With r2SCAN+rVV10, we obtain for Ir3Rh2AgSb4Te2Se6 (P3) an average volume per atom of 20.8 Å³/atom.
Calculations on ScLuSbTe (Pmma) with r2SCAN meta-GGA yield an average volume per atom of 27.1 Å³/atom.